Calculated properties

Ga6AsSb5 (space group Pmm2)
functional: DFT-r2SCAN
shear modulus (Hill average): 36.84 GPa
Young's modulus (Hill average): 90.88 GPa
Poisson's ratio (Hill average): 0.234
Vickers hardness (empirical estimate): 5.563 GPa
longitudinal speed of sound in a polycrystal: 4.393 km/s

Na2KP (space group Pmmn)
functional: DFT-HSE06
theoretical band gap: 0.89 eV

CuPt4Ni3 (space group P4/mmm), uniaxial [001] strain of +3%
functional: EAM (force field)
volume: 12.7 Å³/atom

Sn3Pb4S6Se (space group Cm), under 1 GPa
functional: N12
volume: 25.4 Å³/atom

FeNiSn (space group F-43m)
functional: PBEsol+DMFT
largest lasting moment of a d shell in the paramagnet: 2.429 μB
largest instantaneous moment of a d shell: 2.677 μB

Ga3Hf2 (space group Cmcm)
functional: PET-OMat-S (machine-learned potential)
remark: without LO-TO splitting
highest zone-center phonon: 296 cm-1

Ni2Lu2O7 (space group Fd-3m)
functional: DFT-HSE06
volume: 10.3 Å³/atom

PbZnTe2 (space group C2/m)
functional: SevenNet-0 (machine-learned potential)
lowest optical phonon at the zone centre (negative if imaginary): -75.36 cm⁻¹